DFT-r2SCAN predicts that tetragonal YNi4Pd8 (I4/mmm) has a calculated band gap Eg of 0.00 eV. DFT-r2SCAN gives tetragonal CrPd5Au2 (I4/mmm) a reflectance at a wavelength of 450 nm of 53 %, a reflectance at a wavelength of 550 nm of 58 %, a reflectance at a wavelength of 633 nm of 64 % and a reflectance at a wavelength of 650 nm of 65 %. r²SCAN+U predicts that orthorhombic BiMn2PtO8 (Cmmm) has a saturation magnetisation μ_0M_s of 0.62 T and a spin polarization at EF of 100 %. DFT-r2SCAN predicts that tetragonal RbK2RuO4 (I-4) has a distance to the convex hull of 79 meV atom⁻¹, a cohesion energy of 3.91 eV per atom and a D_calc of 3.36 g/cm³. r²SCAN+rVV10 predicts that CsTaS3 (P63mc) has an energy separation ΔE to the next valence band of 0.46 eV. r²SCAN shifted to the HSE06 gap predicts that orthorhombic Cm2O2(CO3) (Cmcm) has a refractive index in the long-wavelength limit of 1.93, a high-frequency dielectric constant of 3.72, a refractive index at a wavelength of 589 nm of 1.96, a long-wavelength birefringence of 0.078, a birefringence at a wavelength of 589 nm of 0.082 and an Abbe number of 46. DFT-r2SCAN predicts that monoclinic Ba2ZnSn2 (C2/m) has a Ba 5d contribution to N(EF) in states per eV per Ba atom of 0.71, a Zn 3d contribution to N(EF) in states per eV per Zn atom of 0.005, a Sn 5s contribution to N(EF) in states per eV per Sn atom of 0.024 and a Sn 5p contribution to N(EF) in states per eV per Sn atom of 0.27. r²SCAN+SOC predicts that monoclinic NpTaO6 (C2/m) has a VB spin splitting of 0.00 meV, a spin-splitting parameter α of the valence band of 0.00 eV Å, a spin splitting ΔCB of 0.00 meV and a spin-splitting strength α in the conduction band of 0.00 eV Å. r²SCAN+U gives orthorhombic CaNiO(AsO4) (P212121) a mean atomic volume of 11.8 A^3/atom. DFT-r2SCAN predicts that monoclinic Cu12Mo3O16(SO4)5 (Pm) has an effective valence band density of states (300 K) of 2.3e+20 per cm³, a splitting between the top valence band and the next same-spin band of 0.01 eV and a separation of the valence-band edges of the two spin channels of 0.05 eV. r²SCAN+U shifted to the HSE06 gap predicts that triclinic Cu2Fe5(PO4)6 (P-1) has a calculated absorption threshold measured from the band-gap energy of 0.00 eV, a lowest photon energy with direct absorption coefficient α_dir ≥ 10 μm⁻¹ of 1.61 eV, a direct contribution to the absorption coefficient at 589 nm of 0.00 per μm and a limiting efficiency of a 0.5-micrometre-thick solar cell based on the direct absorption spectrum of 8.5 %. DFT-r2SCAN predicts that orthorhombic HoNiGa4 (Cmcm) has a number of electrons in occupied 4p states per Ga atom of 2.1 and an occupied Ga 4p band centre relative to EF of -3.85 eV. DFT-r2SCAN predicts that orthorhombic BaCaO2 (Pnma) has an electric field gradient (EFG) Vzz at barium nuclei of 7.19 ×10²¹ V/m², a quadrupole asymmetry parameter for barium of 0.06, a Ba quadrupolar coupling magnitude of 41.0 MHz, a highest-frequency Ba NQR line of 20.5 MHz, an electric field gradient (EFG) Vzz at calcium nuclei of 2.47 ×10²¹ V/m² and a quadrupole asymmetry parameter for calcium of 0.69. DFT-r2SCAN gives Zr2CSe MAX phase a mean atomic volume of 16.5 A^3/atom. r²SCAN+rVV10 predicts that monoclinic LiTl2YBr6 (P21/c) has a distance to the convex hull of 16 meV atom⁻¹, a cohesion energy of 3.56 eV per atom, a D_calc of 5.37 g/cm³ and an E_form (SOC) of -1.561 eV per atom. DFT-r2SCAN predicts that rhombohedral Sc4AgAuGa2 (R-3m) has an optical dielectric constant (real part, 633 nm) of 3.6 and an imaginary permittivity ε″ at 633 nm of 14. r²SCAN+rVV10 gives hexagonal Ca3PtSn3Bi2 (P-62m) a DOS at EF with SOC of 0.41 per eV per atom. DFT-r2SCAN gives cubic NbMnRuGe (F-43m) an optical dielectric constant (real part, 633 nm) of 36 and an imaginary permittivity ε″ at 633 nm of 34. DFT-r2SCAN gives monoclinic KAuH (C2/m) a conduction-band effective mass at 21° from the normal to the (001) plane of 0.37 mₑ, an electron mass parallel to the b-axis of 0.41 mₑ and an effective mass of electrons in the [10−1] direction of 0.76 mₑ. r²SCAN shifted to the HSE06 gap gives BiP5O14 (Pnma) a refractive index in the long-wavelength limit of 1.66, a high-frequency dielectric constant of 2.77, a refractive index at a wavelength of 589 nm of 1.68, a long-wavelength birefringence of 0.015, a birefringence at a wavelength of 589 nm of 0.015 and an Abbe number of 61. DFT-r2SCAN predicts that monoclinic K2CrPuS4 (P2/m) has a saturation magnetisation μ_0M_s of 0.49 T and a spin polarization at EF of 100 %. DFT-r2SCAN predicts that orthorhombic Fe2CoAl2B2 (Cmmm) has an E_f of -0.38 eV per atom. r²SCAN+U gives monoclinic LiTlMoF6 (C2) a mean atomic volume of 16.6 A^3/atom. r²SCAN+rVV10 shifted to the HSE06 gap predicts that triclinic C16H10FNOS (P-1) has a refractive index in the long-wavelength limit of 1.87, a high-frequency dielectric constant of 3.51, a refractive index at a wavelength of 589 nm of 1.97, a long-wavelength birefringence of 0.562, a birefringence at a wavelength of 589 nm of 0.709 and an Abbe number of 10.